Calculated properties

Q: What does r2SCAN+rVV10 give for the thallium iron sulfide TlFe4S4 (I4/mmm)?
A: The magnetic moment is 0.00 Bohr magnetons per atom.

Task: estimate the r2SCAN+rVV10 result for rhombohedral iron(III) fluoride.
Answer: magnetic moment 0.00 Bohr magnetons per atom

Q: What does HSE06 give for cesium hexafluorotitanate (Fm-3m)?
A: The magnetic moment is 0.00 Bohr magnetons per atom.

Q: What does r2SCAN+rVV10 give for aluminum telluride (Cc)?
A: The magnetic moment is 0.00 Bohr magnetons per atom.